Simulation summary

RPBE gives hydrogen at the Σ5 (310)[001] symmetric tilt grain boundary in bcc molybdenum (one solute atom per 0.78 nm²) (remark: the same calculation in r2SCAN missed its lab check) a lowest segregation energy, referenced to an interstitial site in bulk Mo (negative values favour segregation) of -0.74 eV.